First-principles data

Formula; System; Method; Remark; Result
reaction Ru(tmm)(CO)3* → Ru(CO)3* + tmm* on Ru(0001) precovered with 10.1 H per nm²; 1.59 nm² cell, tmm: trimethylenemethane; harmonic transition-state theory on RPBE//rev-vdW-DF2; "an adsorbed state may be short-lived; the search may have missed a lower arrangement of the layer; DFT didn't follow the whole path; may be too fast, as any rise to the separated fragments isn't counted"; "log10 of the rate constant of the forward reaction in s⁻¹ at 200 °C 6.1; log10 of the rate constant of the forward reaction in s⁻¹ at 300 °C 7.3; log10 of the rate constant of the forward reaction in s⁻¹ at 400 °C 8.1"
reaction Mo(N(CH3)2)2(NH2)* → Mo(HN(CH3)2)(N(CH3)2)(NH)* on Mo/N-terminated β-Mo2N(001); -; harmonic transition-state theory on RPBE//rev-vdW-DF2; -; "log10 of the rate constant of the forward reaction in s⁻¹ at 200 °C 2.2; log10 of the rate constant of the forward reaction in s⁻¹ at 300 °C 4.0; log10 of the rate constant of the forward reaction in s⁻¹ at 400 °C 5.3; log10 kb(300 °C) in s⁻¹, backward reaction 6.9"
the reaction Mo(PF3)4* → Mo(PF3)3* + PF3* on Mo(110); -; harmonic transition-state theory on RPBE//rev-vdW-DF2; an earlier saddle may be higher; "log10 of the rate constant of the forward reaction in s⁻¹ at 200 °C 9.8; log10 of the rate constant of the forward reaction in s⁻¹ at 300 °C 10.3; log10 of the rate constant of the forward reaction in s⁻¹ at 400 °C 10.6; lg(k_rev/s⁻¹) at 300 °C, site-normalised, unit coverages 2.5"
the reaction SiFI2* → SiI2* + F* on Si-terminated Mo3Si(110); -; harmonic transition-state theory on r2SCAN+rVV10//rev-vdW-DF2; the same calculation in rev-vdW-DF2 missed its lab check on barriers; "log10 of the rate constant of the forward reaction in s⁻¹ at 200 °C 0.5; log10 of the rate constant of the forward reaction in s⁻¹ at 300 °C 2.6; log10 of the rate constant of the forward reaction in s⁻¹ at 400 °C 4.1; lg(k_rev/s⁻¹) at 300 °C, site-normalised, unit coverages 6.7"